GW (G0W0 from HSE06) run on Sr2PtO4 (space group Cmmm), on the lattice of Ca2PtO4 finished: theoretical band gap = 3.32 eV
PBEsol+SOC run on LaMn2AlGaC (space group P4mm) finished: magnetic moment = 0.25 μB/atom
DFT (PBEsol) run on Cs2VI3F (space group Immm) finished: formation energy = -1.50 eV/atom
HSE06 hybrid DFT run on ordered Ge₀.₅Si₅.₅C (space group R3m), -1.6% uniaxial strain along [0001] finished: volume = 17.2 Å³/atom
r2SCAN meta-GGA run on Ba₃V₂O₈ (space group R3̄m), -0.5% biaxial strain in the (0001) plane finished: lowest optical phonon at the zone centre (negative if imaginary) = 43.52 cm⁻¹, mean electronic relative permittivity = 3.693, long-wavelength refractive index (mean over directions) = 1.922, birefringence (extraordinary less ordinary index) = 0.010
HSE06 hybrid DFT run on AuMg₃Zn₂ (space group Amm2) finished: volume = 17.6 Å³/atom
PBEsol+DMFT run on ZrPdNiAl (space group F4̄3m) finished: largest lasting moment of a d shell in the paramagnet = 0.125 μB, largest instantaneous moment of a d shell = 1.016 μB, mass enhancement of the quasiparticles = 1.201
DFT (PBEsol) run on TiNbP₂ (space group R3m), on the lattice of ScNbP2 finished: density of states within about 0.2 eV of the Fermi level = 0.747 states/eV per atom, mean Fermi velocity = 3.112 10⁵ m/s, Drude plasma energy (mean over directions) = 3.568 eV, Drude plasma energy (in the basal plane) = 3.372 eV, Drude plasma energy (along c) = 3.931 eV, resistivity times mean free path, ρλ (mean over directions) = 13.06 10⁻¹⁶ Ω m²
PET-OMat-S+D3(BJ) (machine-learned potential) run on In₂PbBr₆ (space group R3) (remark: without LO-TO splitting) finished: highest zone-center phonon = 218 cm-1
SevenNet-l3i5 (machine-learned potential) run on BaPtCuZn (space group R3m) finished: elastic constant C44 = 6.03 GPa, Poisson's ratio (Hill average) = 0.363, longitudinal speed of sound in a polycrystal = 3.158 km/s, transverse speed of sound in a polycrystal = 1.464 km/s, elastic Debye temperature = 169.8 K
DFT (PBEsol) run on SrMg₂TeO₆ (space group R3̄), at 2.5 GPa finished: volume = 12.5 Å³/atom
optB86b-vdW run on bismuthinite (Bi₂S₃), +1.2% shear strain between [010] and [100] (remark: doubtful: the k-points may have missed a band edge, or a crossing of bands) finished: theoretical band gap = 1.41 eV [experiment: unstrained Bi2S3 (Pnma): band gap = 1.3 eV (direct)]